DFT results

r2SCAN meta-GGA predicts that Fe2Co3Ni2 (C2/m) has a Drude plasma frequency of 6.09 eV, a √⟨v_F²⟩ of 4.79 ×10⁵ m/s, an interconnect figure of merit ρλ of 9.33 ×10⁻¹⁶ Ω m², a lowest Drude plasma frequency of 5.92 eV, a maximum plasma energy ħω_p of 6.31 eV and a resistivity scaling figure of merit ρλ for the best axis of 7.79 ×10⁻¹⁶ Ω m².

r2SCAN meta-GGA gives orthorhombic Y-Zn-Sn compound Y3Zn3Sn2 (#63) a Drude plasma frequency of 2.33 eV, a √⟨v_F²⟩ of 3.34 ×10⁵ m/s, an interconnect figure of merit ρλ of 33.6 ×10⁻¹⁶ Ω m², a lowest Drude plasma frequency of 2.26 eV, a maximum plasma energy ħω_p of 2.38 eV and a resistivity scaling figure of merit ρλ for the best axis of 32.0 ×10⁻¹⁶ Ω m².

r2SCAN+rVV10 gives Zr4AsTe5 (C2/m) a Drude plasma frequency of 2.33 eV, a √⟨v_F²⟩ of 4.03 ×10⁵ m/s, an interconnect figure of merit ρλ of 38.9 ×10⁻¹⁶ Ω m², a lowest Drude plasma frequency of 1.21 eV, a maximum plasma energy ħω_p of 3.23 eV and a resistivity scaling figure of merit ρλ for the best axis of 20.9 ×10⁻¹⁶ Ω m².

r2SCAN meta-GGA predicts that orthorhombic lanthanum indium germanide (La4In3Ge) (#25) has a Drude plasma frequency of 1.90 eV, a √⟨v_F²⟩ of 3.01 ×10⁵ m/s, an interconnect figure of merit ρλ of 44.5 ×10⁻¹⁶ Ω m², a lowest Drude plasma frequency of 0.49 eV, a maximum plasma energy ħω_p of 2.89 eV and a resistivity scaling figure of merit ρλ for the best axis of 19.4 ×10⁻¹⁶ Ω m².

r2SCAN meta-GGA predicts that VPd6Ag (P4/mmm) has a Drude plasma frequency of 3.69 eV, a √⟨v_F²⟩ of 2.87 ×10⁵ m/s, an interconnect figure of merit ρλ of 12.0 ×10⁻¹⁶ Ω m², a lowest Drude plasma frequency of 2.52 eV, a maximum plasma energy ħω_p of 4.15 eV and a resistivity scaling figure of merit ρλ for the best axis of 9.92 ×10⁻¹⁶ Ω m².

r2SCAN meta-GGA predicts that cubic Ca-Ni-In compound CaNi4In (#216) has a Drude plasma frequency of 3.44 eV, a √⟨v_F²⟩ of 3.26 ×10⁵ m/s, an interconnect figure of merit ρλ of 14.6 ×10⁻¹⁶ Ω m² and a spin polarization of the current of -21 %.

r2SCAN meta-GGA gives monoclinic Cu-Ga compound Cu11Ga9 (#10) a Drude plasma frequency of 6.37 eV, a √⟨v_F²⟩ of 10.0 ×10⁵ m/s, an interconnect figure of merit ρλ of 12.7 ×10⁻¹⁶ Ω m², a lowest Drude plasma frequency of 4.95 eV, a maximum plasma energy ħω_p of 7.52 eV and a resistivity scaling figure of merit ρλ for the best axis of 9.54 ×10⁻¹⁶ Ω m².

r2SCAN meta-GGA predicts that BaMg5Pd2 (Immm) has a Drude plasma frequency of 4.83 eV, a √⟨v_F²⟩ of 6.29 ×10⁵ m/s, an interconnect figure of merit ρλ of 14.6 ×10⁻¹⁶ Ω m², a lowest Drude plasma frequency of 4.49 eV, a maximum plasma energy ħω_p of 5.31 eV and a resistivity scaling figure of merit ρλ for the best axis of 12.1 ×10⁻¹⁶ Ω m².

r2SCAN meta-GGA predicts that tetragonal titanium bismuth phosphide (Ti4Bi2P) (#140) has a Drude plasma frequency of 2.26 eV, a √⟨v_F²⟩ of 2.21 ×10⁵ m/s, an interconnect figure of merit ρλ of 23.5 ×10⁻¹⁶ Ω m², a lowest Drude plasma frequency of 1.92 eV, a maximum plasma energy ħω_p of 2.81 eV and a resistivity scaling figure of merit ρλ for the best axis of 16.0 ×10⁻¹⁶ Ω m².

r2SCAN meta-GGA predicts that tetragonal Ba-Co-Sn compound BaCoSn3 (#107) has a Drude plasma frequency of 2.35 eV, a √⟨v_F²⟩ of 3.59 ×10⁵ m/s, an interconnect figure of merit ρλ of 34.8 ×10⁻¹⁶ Ω m², a lowest Drude plasma frequency of 2.03 eV, a maximum plasma energy ħω_p of 2.88 eV and a resistivity scaling figure of merit ρλ for the best axis of 24.9 ×10⁻¹⁶ Ω m².

r2SCAN meta-GGA gives tetragonal Y-Zn-Ga compound YZn4Ga3 (#123) a Drude plasma frequency of 5.73 eV, a √⟨v_F²⟩ of 10.2 ×10⁵ m/s, an interconnect figure of merit ρλ of 16.0 ×10⁻¹⁶ Ω m², a lowest Drude plasma frequency of 4.50 eV, a maximum plasma energy ħω_p of 6.25 eV and a resistivity scaling figure of merit ρλ for the best axis of 13.7 ×10⁻¹⁶ Ω m².

r2SCAN meta-GGA predicts that CoGaAsO (P4/nmm) has a Drude plasma frequency of 2.55 eV, a √⟨v_F²⟩ of 3.46 ×10⁵ m/s, an interconnect figure of merit ρλ of 29.6 ×10⁻¹⁶ Ω m², a lowest Drude plasma frequency of 1.35 eV, a maximum plasma energy ħω_p of 2.98 eV and a resistivity scaling figure of merit ρλ for the best axis of 22.6 ×10⁻¹⁶ Ω m².

r2SCAN meta-GGA predicts that tetragonal Fe-Cr-Al compound Fe2CrAl (#123) has a Drude plasma frequency of 3.33 eV, a √⟨v_F²⟩ of 2.60 ×10⁵ m/s, an interconnect figure of merit ρλ of 11.9 ×10⁻¹⁶ Ω m², a lowest Drude plasma frequency of 3.29 eV, a maximum plasma energy ħω_p of 3.41 eV and a resistivity scaling figure of merit ρλ for the best axis of 10.6 ×10⁻¹⁶ Ω m².

r2SCAN meta-GGA gives Ca4NiZn (C2/c) a Drude plasma frequency of 2.58 eV, a √⟨v_F²⟩ of 3.61 ×10⁵ m/s, an interconnect figure of merit ρλ of 28.7 ×10⁻¹⁶ Ω m², a lowest Drude plasma frequency of 2.34 eV, a maximum plasma energy ħω_p of 2.89 eV and a resistivity scaling figure of merit ρλ for the best axis of 23.7 ×10⁻¹⁶ Ω m².

r2SCAN meta-GGA gives TaCoAu (I4mm) a Drude plasma frequency of 1.56 eV, a √⟨v_F²⟩ of 2.74 ×10⁵ m/s, an interconnect figure of merit ρλ of 58.0 ×10⁻¹⁶ Ω m², a lowest Drude plasma frequency of 1.18 eV, a maximum plasma energy ħω_p of 1.71 eV and a resistivity scaling figure of merit ρλ for the best axis of 49.3 ×10⁻¹⁶ Ω m².

r2SCAN+rVV10 predicts that Cs3Hg2SnBr9 (P-3m1) has a Drude plasma frequency of 1.18 eV, a √⟨v_F²⟩ of 5.26 ×10⁵ m/s, an interconnect figure of merit ρλ of 206 ×10⁻¹⁶ Ω m², a lowest Drude plasma frequency of 1.09 eV, a maximum plasma energy ħω_p of 1.35 eV and a resistivity scaling figure of merit ρλ for the best axis of 179 ×10⁻¹⁶ Ω m².

r2SCAN meta-GGA predicts that cubic Zr-Au-In compound Zr6AuIn (#200) has a Drude plasma frequency of 3.17 eV, a √⟨v_F²⟩ of 3.07 ×10⁵ m/s and an interconnect figure of merit ρλ of 16.4 ×10⁻¹⁶ Ω m².

r2SCAN meta-GGA predicts that orthorhombic barium magnesium gallium silicide (BaMgGa2Si) (#44) has a Drude plasma frequency of 2.68 eV, a √⟨v_F²⟩ of 5.45 ×10⁵ m/s, an interconnect figure of merit ρλ of 39.9 ×10⁻¹⁶ Ω m², a lowest Drude plasma frequency of 2.14 eV, a maximum plasma energy ħω_p of 3.18 eV and a resistivity scaling figure of merit ρλ for the best axis of 29.7 ×10⁻¹⁶ Ω m².

r2SCAN meta-GGA predicts that monoclinic Mg-Zn-Al compound MgZn11Al (#12) has a Drude plasma frequency of 6.41 eV, a √⟨v_F²⟩ of 9.71 ×10⁵ m/s, an interconnect figure of merit ρλ of 12.3 ×10⁻¹⁶ Ω m², a lowest Drude plasma frequency of 6.02 eV, a maximum plasma energy ħω_p of 7.12 eV and a resistivity scaling figure of merit ρλ for the best axis of 10.9 ×10⁻¹⁶ Ω m².

r2SCAN meta-GGA gives tetragonal rhodium copper antimonide (Rh4Cu3Sb) (#139) a Drude plasma frequency of 4.31 eV, a √⟨v_F²⟩ of 3.03 ×10⁵ m/s, an interconnect figure of merit ρλ of 9.64 ×10⁻¹⁶ Ω m², a lowest Drude plasma frequency of 4.20 eV, a maximum plasma energy ħω_p of 4.51 eV and a resistivity scaling figure of merit ρλ for the best axis of 9.30 ×10⁻¹⁶ Ω m².

r2SCAN meta-GGA gives monoclinic W-Ni-Rh compound WNi6Rh2 (#12) a Drude plasma frequency of 3.86 eV, a √⟨v_F²⟩ of 2.70 ×10⁵ m/s, an interconnect figure of merit ρλ of 10.1 ×10⁻¹⁶ Ω m², a lowest Drude plasma frequency of 3.27 eV, a maximum plasma energy ħω_p of 4.19 eV and a resistivity scaling figure of merit ρλ for the best axis of 8.79 ×10⁻¹⁶ Ω m².

r2SCAN meta-GGA predicts that La2Mg3Cu9 (C222) has a Drude plasma frequency of 3.84 eV, a √⟨v_F²⟩ of 4.70 ×10⁵ m/s, an interconnect figure of merit ρλ of 17.0 ×10⁻¹⁶ Ω m², a lowest Drude plasma frequency of 3.57 eV, a maximum plasma energy ħω_p of 4.17 eV and a resistivity scaling figure of merit ρλ for the best axis of 14.0 ×10⁻¹⁶ Ω m².

r2SCAN meta-GGA predicts that tetragonal W-Fe-Al compound WFe5Al4 (#123) has a Drude plasma frequency of 3.10 eV, a √⟨v_F²⟩ of 3.05 ×10⁵ m/s, an interconnect figure of merit ρλ of 16.8 ×10⁻¹⁶ Ω m², a lowest Drude plasma frequency of 1.42 eV, a maximum plasma energy ħω_p of 3.66 eV and a resistivity scaling figure of merit ρλ for the best axis of 12.3 ×10⁻¹⁶ Ω m².

r2SCAN meta-GGA predicts that hexagonal Mg-Ru-Ir-Sn compound Mg3Ru2IrSn3 (#189) has a Drude plasma frequency of 3.73 eV, a √⟨v_F²⟩ of 4.66 ×10⁵ m/s, an interconnect figure of merit ρλ of 17.5 ×10⁻¹⁶ Ω m², a lowest Drude plasma frequency of 3.14 eV, a maximum plasma energy ħω_p of 4.00 eV and a resistivity scaling figure of merit ρλ for the best axis of 15.7 ×10⁻¹⁶ Ω m².